At the PET-MAD-S 1.6 (machine-learned potential) level, trigonal Zn8S5Se3 (P3m1) (biaxially strained by +1% in the (0001) plane) shows an average volume per atom of 21.0 Å³/atom.

According to GGA-PBEsol, K4CdP2 (R-3m) (+3% uniaxial strain along [0001]) has a theoretical lowest direct bandgap of 1.036 eV.

At the GGA-PBEsol level, monoclinic Al2NP (Cm) shows a D_calc of 2.788 g/cm3, an average nearest-neighbor distance ⟨dNN⟩ of 2.029 Å, an a-axis length of 12.64 Å, a unit cell dimension b of 3.489 Å, a c-axis lattice parameter of 6.011 Å and an angle β between the conventional lattice vectors a and c of 117.2 deg.

According to GGA-PBE, monoclinic EuSrO2 (P2/m) (+1.2% uniaxial strain parallel to [001]) has an average volume per atom of 17.0 Å³/atom.

According to SevenNet-l3i5 (machine-learned potential), hexagonal CoPdGe (P-62m) (remark: without LO-TO splitting) has a highest phonon wavenumber at q = 0 (without LO–TO splitting) of 266 cm^-1.

According to SevenNet-l3i5 (machine-learned potential), trigonal TiMoN2 (P-3m1) has an E_f of -0.97 eV atom⁻¹.

At the GGA-PBEsol level, monoclinic Ni2InSb (P21) (at 3 GPa) shows an a-axis length of 4.874 Å, a unit cell dimension b of 5.049 Å, a c-axis lattice parameter of 5.087 Å, a D_calc of 9.432 g/cm3, an average nearest-neighbor distance ⟨dNN⟩ of 2.555 Å and a shortest center-to-vertex distance in the Sb coordination polyhedron of 2.516 Å.

At the GGA-PBE level, orthorhombic AuCuSn8 (C222) (-0.8% uniaxial strain parallel to [010]) (remark: doubtful) shows an electronic density of states near the Fermi level (within about 0.2 eV) of 0.483 states/eV per atom.

At the GGA-PBEsol level, GeSi4C4Sn (Imm2) shows an a-axis length of 3.271 Å, a unit cell dimension b of 3.273 Å, a c-axis lattice parameter of 24.34 Å, a D_calc of 4.482 g/cm3 and an average nearest-neighbor distance ⟨dNN⟩ of 1.980 Å.

According to GGA-PBE, tetragonal CoNiSnSi (P4mm) (remark: doubtful) has an electronic density of states near the Fermi level (within about 0.2 eV) of 0.634 states/eV per atom.

According to MACE-MPA-0 (machine-learned potential), trigonal TlGaPAs (P3m1) (-1% uniaxial strain parallel to [0001]) has an elastic strain energy of 0.676 meV per atom and a uniaxial normal stress (compression negative) of -0.834 GPa.

At the PBE+D3(BJ) level, hexagonal WSnS2Te2 (P-6m2) (at 6 GPa) shows an electronic density of states near the Fermi level (within about 0.2 eV) of 0.374 states/eV per atom.